DFT results

r2SCAN+rVV10 predicts that Ru on Sn's site in alpha-SnO (space group P4/nmm) has a shortest Ru–O separation, defect charge 0 of 2.03 Å and a magnitude of the Ru displacement from its lattice site for defect charge 0 of 0.52 Å.

DD-RSH-CAM gives a Ru_i center in rhombohedral YOF a shortest Ru–O separation, defect charge +5 of 1.93 Å, a shortest Ru–O separation, defect charge +4 of 1.96 Å, a shortest Ru–O separation, defect charge +3 of 2.09 Å, a shortest Ru–O separation, defect charge +2 of 2.14 Å, a shortest Ru–O separation, defect charge +1 of 2.17 Å and a shortest Ru–O separation, defect charge 0 of 2.36 Å.

DFT-r2SCAN predicts that a Ru_i center in alpha-TeO2 (space group P41212) (remark: this charge state isn't settled) has a shortest Ru–O separation, defect charge +5 of 1.78 Å, a shortest Ru–O separation, defect charge +4 of 1.93 Å, a shortest Ru–O separation, defect charge +3 of 1.96 Å, a shortest Ru–O separation, defect charge +2 of 2.01 Å, a shortest Ru–O separation, defect charge +1 of 2.05 Å and a shortest Ru–O separation, defect charge 0 of 2.08 Å.

DFT-r2SCAN predicts that interstitial Ru in YAG (Y3Al5O12) (space group Ia-3d) has a shortest Ru–O separation, defect charge +5 of 1.86 Å, a shortest Ru–O separation, defect charge +4 of 1.83 Å, a shortest Ru–O separation, defect charge +3 of 1.93 Å, a shortest Ru–O separation, defect charge +2 of 2.02 Å, a shortest Ru–O separation, defect charge +1 of 2.02 Å and a shortest Ru–O separation, defect charge 0 of 2.10 Å.

DFT-HSE06 gives Ru on Ta's site in ferroelectric LiTaO3 (space group R3c) a shortest Ru–O separation, defect charge 0 of 1.88 Å, a magnitude of the Ru displacement from its lattice site for defect charge 0 of 0.04 Å, a shortest Ru–O separation, defect charge -1 of 1.89 Å, a magnitude of the Ru displacement from its lattice site for defect charge -1 of 0.08 Å, a shortest Ru–O separation, defect charge -2 of 2.00 Å and a magnitude of the Ru displacement from its lattice site for defect charge -2 of 0.10 Å.

DD-RSH-CAM gives a Ru_Nb center in B-Nb2O5 a shortest Ru–O separation, defect charge 0 of 1.77 Å, a magnitude of the Ru displacement from its lattice site for defect charge 0 of 0.14 Å, a shortest Ru–O separation, defect charge -1 of 1.79 Å, a magnitude of the Ru displacement from its lattice site for defect charge -1 of 0.17 Å, a shortest Ru–O separation, defect charge -2 of 1.96 Å and a magnitude of the Ru displacement from its lattice site for defect charge -2 of 0.23 Å.